Computed values

Formula	Case	Method	Remark	Splitting of the top two valence bands at K [meV]	Mean electrostatic potential at the upper layer's atoms minus the lower's [mV]
bilayer of H-MoSTe (Te-Mo-S from the bottom) on H-MoSTe (S-Mo-Te from the bottom) in AbA BcB stacking	sites lettered from the bottom, anions in capitals	rev-vdW-DF2 with spin-orbit coupling	not checked against measurements	42	-17.6